Ba2Mg6In [C2/m] was studied in HSE06 (remark: doubtful), where its density of states within about 0.2 eV of the Fermi energy equals 0.468 states/eV per atom.
A substitutional gold impurity at the hafnium site in B1 hafnium nitride (1 in 27) was studied in PET-OMAD-S (machine-learned potential), where its substitutional energy equals 6.1 eV.
Within HSE03, a substitutional tellurium impurity at the bromine site in Br4CuGa [I-4] (1 in 20) is found to have a theoretical widest band gap in the vicinity of the Fermi level of 1.736 eV, a theoretical energy separation between the highest filled and lowest empty states of 1.286 eV and a total spin moment per cell of 1 μB.
Within r²SCAN, the neutral indium vacancy (site 2 of 2) in Br6CaIn2Pb [R3] (30-atom cell, from the pure elements) is found to have a formation enthalpy of 1.3 eV.
AlCaMg [P-62m] was studied in SG4 (remark: doubtful), where its density of states within about 0.2 eV of the Fermi energy equals 0.569 states/eV per atom.
Nb2Ni [P4/nmm] was studied in r²SCAN, where its density of states within about 0.4 eV of the Fermi energy equals 0.876 states/eV per atom.
BaCa4Sr8 [I4/m] was studied in SOGGA (remark: doubtful: it includes the strain energy of another functional's geometry), where its formation enthalpy equals 0.0 eV/atom.
A substitutional bismuth impurity at the zirconium site in C3N3Nb2Zr4 [C2/m] (1 in 12) was studied in vdW-DF3-opt1 (remark: doubtful: it includes the strain energy of another functional's geometry), where its substitutional energy equals 7.4 eV.